Ga2NAs (P3m1), oxygen replacing nitrogen (site 2 of 3), 16.7% O
functional: PBE
D(E) averaged from about 0.4 eV below to about 0.4 eV above EF: 0.139 states/eV per atom

MgZnGeSiN4 (P1)
functional: PET-MAD-S 1.6+D3(BJ) (machine-learned potential)
Hill-averaged shear modulus GH: 107.4 GPa
Young's modulus (Voigt–Reuss–Hill average): 269.2 GPa
Γ-point frequency of the computational cell's topmost phonon branch: 884.6 cm^-1
formation energy referenced to the Pc phases of Mg2GeSiN4 and Zn2GeSiN4: -2.996 meV per atom

NbW2CN2 (C2), neutral W vacancy, 24-atom cell
functional: PBEsol
D(E) averaged from about 0.4 eV below to about 0.4 eV above EF: 0.250 states/eV per atom

ScGaAlN3 (I4mm), mercury replacing aluminum, under -2% of biaxial strain in the (001) plane, 1 in 5
functional: HSE06
remark: doubtful
total spin moment per cell: 1 Bohr magnetons

YInN2 (P4/mmm), (110)-oriented surface, 7.2 Å film
functional: PW91
remark: doubtful
D(E) averaged from about 0.2 eV below to about 0.2 eV above EF: 0.077 states/eV per atom

Ga3Al3N5P (P3m1)
functional: LDA
D(E) averaged from about 0.4 eV below to about 0.4 eV above EF: 0.048 states/eV per atom

HfTiO4 (C2/m), (100) surface, 10.0 Å film
functional: PW91
remark: doubtful: it includes the strain energy of another functional's geometry
surface energy σ: 1.10 J m⁻²

Li5TiP3 (P-1), neutral lithium on the titanium site, 36-atom cell
functional: HSE06
theoretical max. energy gap near EF: 1.260 eV
theoretical energy separation between the highest filled and lowest empty states: 0.000 eV

Zr2CN (P4/nmm)
functional: PBEsol
D(E) averaged from about 0.4 eV below to about 0.4 eV above EF: 0.202 states/eV per atom

CdIn2Se3S (P1)
functional: r²SCAN
atomic volume: 28.6 Å³/atom

PdPtGe (P1), bismuth replacing germanium (site 1 of 3), 1 in 9
functional: PBEsol
D(E) averaged from about 0.4 eV below to about 0.4 eV above EF: 0.209 states/eV per atom

Mn3FeTe4 (P-3m1), (10-10)-oriented surface, 7.1 Å film
functional: PBEsol
⟨dNN⟩: 2.613 Å
film thickness measured between the outermost atomic centers: 5.989 Å
smallest interatomic separation: 2.440 Å

GeSb2Se4, neutral missing selenium atom (site 2 of 4) in a sheet, 28-atom cell
functional: PBE0@PBE
remark: doubtful
electron affinity χ: 4.23 eV

InAl3O6 (R3), neutral O vacancy (4-fold site), 40-atom cell
functional: PBE0@PBE
theoretical max. energy gap near EF: 4.450 eV
theoretical energy separation between the highest filled and lowest empty states: 4.450 eV

HfSSe (P3m1), nanosheet, 1 layer
functional: PBE+D3(BJ)
ΔEf: -1.42 eV per atom

Zn5SeTe4 (I-4), (100)-oriented surface, 4.7 Å film
functional: PBE
ionization potential: 5.46 eV

SnSi2N4 (Pm)
functional: PET-MAD-S 1.6 (machine-learned potential)
transverse elastic wave velocity in the polycrystal: 4.198 km/s
elastic-constant Debye temperature TD: 606.9 K

Al2SeS (P-6m2), bromine replacing selenium, 1 in 8
functional: LAK
total spin moment per cell: 1 Bohr magnetons
largest on-site spin moment: 0.055 Bohr magnetons

InAu2Bi (P-6m2), Ag substituting for In, 25% Ag
functional: optB88-vdW
D(E) averaged from about 0.4 eV below to about 0.4 eV above EF: 0.383 states/eV per atom

TaWO4 (Cmmm), (010)-oriented surface, 3.5 Å film
functional: PBEsol
remark: doubtful
D(E) averaged from about 0.2 eV below to about 0.2 eV above EF: 0.435 states/eV per atom

SnGe2S3Se3 (P31m)
functional: HSEsol
remark: doubtful: it includes the strain energy of another functional's geometry
formation energy referenced to the P3m1 phases of GeSSe and SnSSe: 11.85 meV per atom

In2Ga3AlN6 (P3m1)
functional: PBE
lattice parameter a: 3.318 Å
c lattice constant: 16.31 Å

IrCS4 (P21/c), (010) surface, 11.3 Å film
functional: WC
remark: doubtful: it includes the strain energy of another functional's geometry
surface energy σ: 0.70 J m⁻²

SnGe2SeTe2 (P3m1)
functional: PBE
harmonic average of the effective mass of holes over crystal directions: 0.086 m_e

SnPtS2Se2 (P2/m), nanosheet, 2 layers
functional: rev-vdW-DF2
electron affinity χ: 4.96 eV

alpha-MoTe2, nanosheet, 2 layers
functional: HSE06@PBE
ionization potential: 4.85 eV
expt.: MoTe2 (P63/mmc): ionisation energy 4.9 eV ((0001) face, photoemission)

AuGa2 (Fm-3m), mercury replacing gallium, 1 in 16
functional: PBEsol
substitutional energy: 0.64 eV

Sc3AlN4 (R-3m), neutral missing scandium atom (site 1 of 2), 32-atom cell
functional: PBE
remark: doubtful: the moment doesn't fit the electron count, so bands are partly filled on this k-mesh
total spin moment per cell: 1.472 Bohr magnetons
largest on-site spin moment: 0.228 Bohr magnetons

NaTh (Cmmm)
functional: LDA
theoretical VBM–CBM gap: 0.00 eV

Hf2Sn2Se3S5 (Cm), nanosheet, 1 layer
functional: PBE+D3(BJ)
ΔEf: -0.89 eV per atom

InGaSe2 (Cm)
functional: PBE+D3(BJ)
average interlayer spacing: 8.152 Å

Ta2NbSi6 (C222)
functional: PET-OMAD-S (machine-learned potential)
incompressibility: 173 GPa